Computed values

compound; space group; system; theory; remark; result
trigonal Al₂Ga₂YLa; P3̄m1; -; PBEsol; -; resistivity ρ at 300 K 40 micro-ohm cm
cubic Ni₇Fe; Fm3̄m; -; MEAM (force field); without LO-TO splitting; highest-frequency Γ mode without LO–TO splitting 310 cm⁻¹
tetragonal Co₂NiGeSi₂; P4mm; -; LDA+SOC; -; "DOS within ~0.2 eV of EF 0.758 states/eV per atom; maximum site-projected spin moment 0.195 μ_B; maximum absolute local orbital moment 0.008 μ_B"
Fe5MoGe2; P-4m2; -; r2SCAN; -; volume per atom 13 Å³/atom
rhombohedral BiNa₂AgBr₆; R3; -; r²SCAN+D3(BJ)-ATM; -; heat of formation -1.3 eV/atom
orthorhombic Zn₂BeO₃; Imm2; -; DD-RSH-CAM; -; theoretical bandgap energy 5.3 eV
monoclinic Ga₃InAs₃Sb; Pm; -; HSE06; without LO-TO splitting; highest-frequency Γ mode without LO–TO splitting 251 cm⁻¹
orthorhombic AgCs₂Sb; Cmcm; -; GAM; -; heat of formation -0.3 eV/atom
Al5N3O3; Pmm2; -; PBEsol; -; ΘD (elastic) 672.1 K
Cd4SnSe2Te3; R3m; -; PET-OMAD-S (machine-learned potential); without LO-TO splitting; highest-frequency Γ mode without LO–TO splitting 146 cm⁻¹
trigonal AlAsSiSe; P3m1; -; LDA; doubtful; "direction-averaged optical dielectric constant 9.201; directionally averaged long-wavelength refractive index 3.033"
rhombohedral AlCdSbTe; R3m; -; HSE06; -; theoretical direct gap Eg,dir 1.690 eV
tetragonal Zn₂Hg₃Te₅; I4̄m2; -1.2% strain applied along the [001] axis; LDA; -; volume per atom 31 Å³/atom
tetragonal Ti₂ScHfP₂; P4mm; -; RPA@r²SCAN; -; alloy formation enthalpy from the P4/nmm parent compounds ScTiP and HfTiP -4.255 meV/atom
rhombohedral BiFeLa₃; R3m; -; PET-OMat-S (machine-learned potential); -; volume per atom 30 Å³/atom
Sr2ZnCd3Pb2Si2; C2; -; HSE06; -; volume per atom 26 Å³/atom
tetragonal Co₄Si; I4/m; -; r2SCAN; -; lowest ω_opt(Γ) (< 0 if imaginary) 180.9 cm⁻¹
rhombohedral Zr₂Pt₂GeSn; R3m; -; PBEsol; -; volume per atom 20 Å³/atom
hexagonal InPt₃Sb; P6̄m2; at the lattice parameters of Ni₃InSb; r²SCAN+rVV10; -; DOS within ~0.2 eV of EF 0.282 states/eV per atom
orthorhombic Ti₃ZrN₂; Imma; pressure: 2 GPa; PET-OMat-S (machine-learned potential); without LO-TO splitting; highest-frequency Γ mode without LO–TO splitting 613 cm⁻¹
cubic CuCa₃Sr; Pm3̄m; -; LDA; -; volume per atom 35 Å³/atom
rhombohedral SnIn₂CaO₆; R3; pressure: 12 GPa; r2SCAN; -; volume per atom 12 Å³/atom
cubic ZnCu₂Sc; Fm3̄m; at the lattice parameters of ScAu₂Zn; PBEsol; -; "DOS within ~0.2 eV of EF 0.697 states/eV per atom; Fermi-surface average of vF 4.725 10⁵ m/s; ħω_p (directional average) 5.303 eV; bulk resistivity × MFP, directional mean 9.595 10⁻¹⁶ Ω m²"
monoclinic Pt₆VTiSc₄; C2/m; -; PET-OMat-S (machine-learned potential); -; heat of formation -1.0 eV/atom